H elimination from AlH3(N(CH3)3)* on Mo(110) precovered by 8.0 Cl/nm², yielding AlH2(N(CH3)3)* + H*, periodic surface cell of 1.12 square nanometres
functional: optB88-vdW//rev-vdW-DF2
remark: the same calculation in rev-vdW-DF2 missed its lab check on clean surfaces' barriers; the barrier may be too high, as the path starts above the reactants' lowest state; the saddle has no imaginary mode on a rigid slab; the layer rearranges into a higher form than its reference, and a lower one may exist
apparent activation barrier, referenced to the gas-phase reactant: -1.25 eV
coverage-induced shift of the transition-state energy from its clean-surface value, both relative to the gas phase: 2.08 eV

the reaction IrF6* → IrF5* + F* on Ir(211) precovered with 11.0 F per nm², 1.09 nm² cell
functional: r2SCAN+rVV10//rev-vdW-DF2
remark: the same calculation in rev-vdW-DF2 missed its lab check on clean surfaces' barriers; the barrier may be too high, as the path starts above the reactants' lowest state; the layer rearranges into a higher form than its reference, and a lower one may exist; a lower path, on which other bonds change too, may exist
apparent activation barrier, referenced to the gas-phase reactant: -0.28 eV

reaction Ru(tmm)(CO)3* → Ru(CH2C(CH)CH2)(CO)3* + H* on Ru(10-15) precovered with 8.9 O per nm², 1.69 nm² cell, tmm: trimethylenemethane
functional: optB88-vdW//rev-vdW-DF2
remark: the same calculation in rev-vdW-DF2 missed its lab check on clean surfaces' barriers; the layer has a lower arrangement that the search missed; the layer rearranges into a higher form than its reference, and a lower one may exist; the search may have missed a lower arrangement of the layer; the barrier may be too low, as DFT didn't follow the whole path
apparent activation barrier, referenced to the gas-phase reactant: -1.33 eV
coverage-induced shift of the transition-state energy from its clean-surface value, both relative to the gas phase: 2.43 eV